DFT results

1. tetragonal (P42/nmc) Hf0.5Zr0.5O2 co-doped with Al on 6.25% and Sc on 6.25% of the cation sites, with compensating vacancies on 3.12% of the O sites, σ = 0, single SQS configuration, Hf14Zr14Al2Sc2O62: HSE06 (remark: not checked against measurements; the tetragonal cell is distorted, and is tetragonal only on average; the cell is held, and may deform if free) mean high-frequency relative permittivity 4.41
2. CH3NHCCH2* → CH2CNHCH2* + H* on Co/Si-terminated CoSi(100): harmonic transition-state theory on RPBE//rev-vdW-DF2 log10 of the forward rate constant in s⁻¹ at 200 °C 2.3, log10 of the forward rate constant in s⁻¹ at 300 °C 4.1, log10 of the forward rate constant in s⁻¹ at 400 °C 5.4, log10 kb (s⁻¹ per site, unit coverages) at 300 °C 7.9
3. single Y atom on unsupported 1H-phase TaS2 monolayer with one substitutional O at an upper-face S site, at its adsorption site for approach from above: rev-vdW-DF2 (remark: the same calculation in r2SCAN+rVV10 missed its lab check) vertical displacement from the sheet midplane, upward positive 2.66 Å
4. an isolated pair of neutral Na and In atoms, lowest electronic state found, relative to the separate atoms: scalar-relativistic LDA (remark: not checked against measurements) interaction potential at an internuclear distance of 1.1 Å 59.85 eV, interaction potential at an internuclear distance of 1.2 Å 38.47 eV, interaction potential at an internuclear distance of 1.3 Å 25.22 eV, interaction potential at an internuclear distance of 1.4 Å 16.89 eV, interaction potential at an internuclear distance of 1.5 Å 11.54 eV, interaction potential at an internuclear distance of 1.6 Å 8.007 eV
5. interstitial H in amorphous In-Ga-Zn-O with an In:Ga:Zn atomic ratio of 3:1:1, sample #4 (168 atoms), Fermi level at the CBM, relative to ½H2: HSE06 (relaxed in HSE06) (remark: a learned potential made the glass; the activation energy is too high, to judge by measurements) formation energy of the most stable site plus percolation barrier for migration, charge +1 -0.06 eV
6. gaseous SbOF2⁺, triplet, cation of: difluorooxoantimony: ωB97X-D3(BJ) (remark: a ground state's spin is unsure) Sb–O separation 2.467 Å, center–ligand internuclear distance R(Sb–F) 1.850 Å, ∠F–Sb–F 96 degrees, min ∠F-Sb-O 81 degrees, widest angle at antimony between Sb–F and Sb–O bonds 82 degrees
7. a-Si3N4 with 4.3 NH2/nm² and 4.3 NH/nm², reaction [C5HF6O2]* + Ru(tmm)(CO)3 → [C5HF6O2]Ru(tmm)(CO)2* + CO (Ru(tmm)(CO)3 = tricarbonyl(trimethylenemethane)ruthenium) at a full inhibitor layer of hexafluoroacetylacetone (enol) (bound by Hhfac + NH2* → C5HO2F6* + NH3; 1.7 per nm²), 1.16 nm² periodic slab, gas held at 10 Pa: transition-state theory on r2SCAN+rVV10 (remark: not checked against measurements; its edge-sharing tetrahedra may be unusually reactive; one patch of a glass that a learned potential made; the slab has a lower form; with estimated vibrations) activation energy for reaction out of the adsorbed state from the Arrhenius equation at 250 °C 2.10 eV, log10 of the frequency factor for reaction of the adsorbed molecule in s⁻¹ at 250 °C 13.5, log10 of the rate constant from the adsorbed state in s⁻¹ at 250 °C -6.7, log10(k_rev/s⁻¹) at 250 °C 9.5, log10 of the reaction probability at 250 °C -20.0
8. (101) surface of α-cristobalite SiO2 with a single-silanol density of 4.9 nm⁻², C atom (in C12H33N4Ti; bonded to 2 H, N and C; C-N 1.46 Å, C-C 1.53 Å; one of 3 alike) of reacted Ti(NEtMe)4 (turned into C12H33N4Ti (with H from the slab, on O)), coverage 0.61 × 10¹⁴ cm⁻²: r2SCAN ΔSCF on r2SCAN+rVV10 geometries (remark: not checked against measurements; other products may be lower) core-level C 1s binding-energy shift (relative to C bonded to 2 H, N and C in gaseous Ti(NEtMe)4) 0.02 eV, initial-state part of the C 1s shift (relative to C bonded to 2 H, N and C in gaseous Ti(NEtMe)4) 0.65 eV, final-state (screening) part of the C 1s shift (relative to C bonded to 2 H, N and C in gaseous Ti(NEtMe)4) -0.63 eV